- fully hydrogen-covered diamond(111), a single H on each outermost C, etch step (*C)3CH + I(g) → (*C)3C• + HI(g) (I• taking H), 0.88 nm² supercell: HSE06-D3(BJ)//r²SCAN+rVV10 (remark: not checked against measurements; without the halogen atom's spin-orbit coupling) reaction energy (from the separated reactants to the separated products) 1.07 eV